With MACE-MPA-0 (machine-learned potential), we obtain for hexagonal ZrTaN<sub>2</sub> (space group P-6m2) a frequency of the lowest Γ-point optical mode (negative values denote imaginary frequencies) of 136.7 cm-1.
Calculations on orthorhombic TiWO<sub>5</sub> (space group Amm2) with PET-OMAD-S (machine-learned potential) yield a frequency of the lowest Γ-point optical mode (negative values denote imaginary frequencies) of -354.0 cm-1.
With PET-OMat-S (machine-learned potential), we obtain for dhcp Ag a frequency of the lowest Γ-point optical mode (negative values denote imaginary frequencies) of 47.96 cm-1.
Calculations on orthorhombic SnGe<sub>2</sub>C<sub>3</sub> (space group Imm2) (on the lattice of SnSi2C3) with PBEsol yield a frequency of the lowest Γ-point optical mode (negative values denote imaginary frequencies) of 148.2 cm-1, a mean clamped-ion dielectric constant of 8.006 and a polarization-averaged long-wavelength refractive index of 2.830.